Computed values

Co on B's site in BN (F-43m) (charge +1, spin 1/2, about Cs symmetry, nucleus: B with 4 N at 1.55 to 1.56 Å, 2.65 Å from the atom with the most spin, mean of 2 alike) was studied in r2SCAN on HSE06 geometries, where its boron-11 quadrupole coupling constant (QCC) equals 0.37 MHz and its local spin population from Voronoi analysis equals 0.007 electrons.